Calculated properties

| Crystal | Space group | Case | Method | Remark | Result | experiment |
|---|---|---|---|---|---|---|
| Sb2S3 | C2/m | - | HSE06@PBE | - | calculated smallest direct gap 1.486 eV | Sb2S3 (Pnma): smallest direct gap 1.72 eV (single crystal, optical absorption) |
| rock-salt PbTe | - | substitutional In impurity at the Pb site, 1 out of 16 | hybrid DFT (HSE06) | - | largest single-site spin moment (m_max) 0.221 μB | - |
| ordered InP0.6As0.4 | R3m | - | PBEsol+D3(BJ) | doubtful: it includes the strain energy of another functional's geometry | formation enthalpy -0.14 eV per atom | - |
| HfZrTaSe6 | - | substitutional Bi impurity at the Se site (next to 2 Ta and 1 Zr) in a sheet, 1 out of 18 | DFT (PBEsol) | - | lattice parameter a 3.604 Å; b-axis length 18.81 Å; vertical height h between the lowest and highest atoms 3.696 Å; average distance from the dopant site to its 3 nearest neighbors 2.957 Å; ΔA_atom/A_atom -0.373 % | - |